First-principles data

NaLiMnIBr3 (No. 1)
functional: DFT-PBEsol
remark: doubtful: the cell and its end members may not have kept one structure
E_mix (ref. NaLiMnI4 and NaLiMnBr4, both I-4): -1.109 meV atom⁻¹